Simulation summary

[rev-vdW-DF2] OH/H-terminated Si(100)-(2×1) (one of each per dimer, all OH on the same side of the dimer row), band of the symmetric C-H stretch of CH2 bonded to C and N (the higher in wavenumber of 2 such; one mode per cell) at the reacting site after the step O-H* + Hf(NEtMe)4 → O-Hf(NEtMe)3* + HNEtMe, lateral cell size 1.2 nm² (remark: the product may have lower forms): ν̃_harm = 2876 1/cm
[rev-vdW-DF2] α-cristobalite SiO2(101) with 4.9 single silanols per nm², band of the O-H stretch of weakly hydrogen-bonded OH bonded to Si (the lower in wavenumber of 2 such; one mode per cell) at the reacting site before the step O-HfCl3* + N2H4 → O-HfCl2(NHNH2)* + HCl (earlier: HfCl4 binds at O-H and loses Cl as HCl), 1.6 nm² cell (remark: such values missed their lab check in r2SCAN+rVV10): ν̃_harm = 3487 1/cm